## copper (space group #225), H adatom on the (100) surface, step-site H bonded to 2 step-edge Cu plus 1 step-bottom Cu, non-reconstructed (9 1̄ 1) slab, steps ∥ [011], 11.4 Å terraces, 7.6 Å of step per adsorbate
DFT-PBEsol results
z − z(unrelaxed step edge): 0.12 Å
lateral offset from the unrelaxed step edge toward the lower terrace: 1.06 Å
nearest H–Cu separation: 1.70 Å

## elemental ruthenium (space group #194), solute element Cu at the (0001)-oriented free surface, Cu substituting for a step-edge Ru atom at the close-packed A step (square microfacet), one per 8.1 Å of step, unreconstructed vicinal (011̄9) surface, alternating A and B steps, mean terrace width 10.5 Å
DFT-PBEsol results
z − z(unrelaxed step edge): -0.07 Å
lateral offset from the unrelaxed step edge toward the lower terrace: -0.12 Å
nearest Cu–Ru separation: 2.55 Å